bixbyite In₂O₃, nearest-neighbor Al(In)–N(O) pair, charge 0, spin 1/2, on the In site with 6 O at a mean 2.18 Å, about C1 symmetry, nucleus: In with 5 O at 2.11 to 2.22 Å and 1 N at 2.47 Å, 2.47 Å from the atom with the most spin
functional: DD-PBE0 on HSE06 geometries
quadrupolar coupling constant C_Q of ¹¹⁵In: -151 MHz
integrated spin magnetization in the atom's Voronoi volume: 0.019 electrons

layer of atomic F on the Si-terminated C49-TiSi2(021) surface, axes a < c < b, 9.8 F atoms/nm²
functional: r²SCAN+rVV10 on rescaled rev-vdW-DF2 geometries
remark: the same calculation in rev-vdW-DF2 missed its lab check on pure metals; the real surface would probably be partly covered by its own adatoms
mean adsorption energy per F atom, F taken from gaseous HF minus ½ H₂, negative if exothermic: -1.49 eV

the gas-phase protolysis MoH2Cl2 + H2 → MoH3Cl + HCl
functional: ωB97X-D3(BJ)
Δ_rS(298 K, 1 bar): 16.1 J/(mol K)
zero-point energy difference (products minus reactants): 4.6 kJ mol⁻¹

bare a-HfO₂ modified by 2:1 Cl-for-O replacement (7.5/nm²), recoil ejection of HfCl4 from the surface, 5.693 eV outward recoil normal to the surface applied to all of HfCl₄ including shared ligands, one trajectory, 2 Hf-Cl and 1 Cl-Hf bonds to the surface, Hf 1.39 Å below the highest atom, A = 1.19 nm², T = 0 K
functional: r²SCAN molecular dynamics
remark: a learned potential made the glass
potential energy change ΔV at 251.04 fs along the trajectory: 2.09 eV
potential energy change ΔV at 299.03 fs along the trajectory: 1.99 eV
potential energy change ΔV at 353.03 fs along the trajectory: 2.25 eV
potential energy change ΔV at 410.03 fs along the trajectory: 2.43 eV
potential energy change ΔV at 470.03 fs along the trajectory: 2.55 eV
potential energy change ΔV at 536.03 fs along the trajectory: 2.76 eV

low quartz (SiO₂), nearest-neighbor S(O)–Zr(Si) pair, μ_tot(q = +1) = 1 μB, μ_tot(q = 0) = 0 μB
functional: DD-r²SCAN
remark: it has rearranged away from the named sites; one vibration describes it poorly; such values missed their lab check
Huang–Rhys factor on the q = +1 potential energy surface, starting from the q = 0 structure: 66
ħΩ (charge +1, +1/0 configuration coordinate): 21 meV
Huang–Rhys factor on the q = 0 potential energy surface, starting from the q = +1 structure: 72
ħΩ (charge 0, +1/0 configuration coordinate): 18 meV
full width at half maximum of the emission band at 0 K for electron capture at charge +1: 0.52 eV
emission FWHM at 0 K for hole capture in charge state 0: 0.52 eV

α-MoTe₂, point defect Cu(Mo)
functional: r²SCAN+rVV10 with HSE06 band edges
remark: less sure for a partly filled d or f shell; this method missed its lab check
ε(+/0) − E_v: 0.37 eV
E_c − ε(+/0): 0.82 eV

gaseous SbMe2(NHtBu), name: (tert-butylamido)dimethylantimony
functional: binary-encounter-Bethe (BEB) theory on G0W0 levels//ωB97X-D3(BJ)
remark: not checked against measurements
total electron ionization cross section at 70 eV: 26.0 Å²
total electron ionization cross section at 100 eV: 24.9 Å²
total electron ionization cross section at 200 eV: 19.3 Å²
total electron ionization cross section at 500 eV: 11.1 Å²
total electron ionization cross section at 1000 eV: 6.65 Å²

the gas-phase dissociative ionization e⁻ + TiCp(NMe2) → TiCp⁺ + NMe2 + 2 e⁻
functional: CCSD(T)//ωB97X-D3(BJ)
remark: not checked against measurements
0 K thermochemical limit for the reaction: 9.42 eV

overall reaction Mo(PF₃)₆(g) + 4 SiH₂I₂(g) = MoSi₂(s) + 2 SiI₄(g) + 6 PF₃(g) + 4 H₂(g)
functional: ωB97M-V with measured sublimation enthalpies and rev-vdW-DF2's formation energy of the solid
remark: this method missed its lab check
reaction enthalpy ΔH at T = 298 K: 0.63 eV

a-Ta₂O₅ (4.7 OH/nm²), O atom (bonded to H and C, and to Ta of the surface) of intact adsorbed EtOH, surface concentration Γ = 0.79 nm⁻²
functional: HSE06 ΔSCF on r²SCAN+rVV10 geometries
remark: not checked against measurements; one small patch, and a learned potential made the glass; the surface is metastable, as it has a lower form
O 1s CLS vs. O bonded to H and C in gas-phase ethanol: -0.29 eV

heavily carbon-doped AlP (F-43m, 1.5×10²¹ dopant atoms/cm³ on 6.25% of the phosphorus sites), periodically doped with neutral impurities, r2SCAN cell parameters from before doping, excluding SOC
functional: HSE06 on r²SCAN geometries
remark: not checked against measurements
hole–dopant coupling strength (RMS matrix element × cell volume, Δk = 0.81 Å⁻¹, 0.16 eV from the VBM): 30 eV Å³

O interstitial in 1:4:1 (In:Ga:Zn) amorphous In-Ga-Zn oxide, mean over sites, E_F = E_c, versus ½O₂
functional: HSE06 (relaxed in HSE06)
remark: a learned potential made the glass; not checked against measurements, and a related check on crystals missed
energy of formation for charge state -1: -0.04 eV

HfN in Fm-3m, free-standing 0.43 nm diameter [111] nanowire, 10 atoms per repeat, as Hf5N5
functional: RPBE on rescaled r²SCAN geometries
calculated bandgap: 0.34 eV
experiment: undoped HfN (Fm-3m): band gap 0 eV (a metal, no gap)

bare Mo(110) surface, band of the symmetric C-H stretch of CH3 bonded to C (2 modes per cell) at the reacting site after the step AlMe2(OiPr) → AlMe(OiPr)* + Me*, simulation cell of 1.1 nm²
functional: rev-vdW-DF2
remark: such values missed their lab check in r2SCAN+rVV10; the product may have lower forms
intensity-weighted centroid of the harmonic frequencies: 2923 cm^-1

α-Al₂O₃ in R-3c, #167, point defect Na(Al), charge +1, spin 3/2, about C3 symmetry, nucleus: Al with 6 O at 1.81 to 2.03 Å, 1.88 Å from the atom with the most spin, mean of 3 alike
functional: PBEsol on HSE06 geometries
remark: the ground state is unsure; the isotropic part lacks core polarization
a_iso(²⁷Al): -6.22 MHz
axial part b of the aluminum-27 hyperfine interaction (A∥ = A_iso + 2b): 0.20 MHz

amorphous In-Zn-O with In:Zn = 1:5, O atom (of a hydroxyl; neighbours Zn at 1.93 Å (which has 4 O), Zn at 1.97 Å (4 O); H at 0.982 Å; 0.98 Å from the defect) at interstitial H (charge +1; as a hydroxyl; nearest metals Zn at 2.4 Å, Zn at 2.6 Å, Zn at 2.6 Å, Zn at 2.8 Å and Zn at 2.9 Å), broadening = 1 eV, energy calibrated to expt. ZnO peak
functional: LAK with a full core hole on r²SCAN geometries
remark: not checked against measurements; a learned potential made the glass; includes a lasting rearrangement of the glass
absorption cross-section at the only O K-edge peak: 1.21 Mb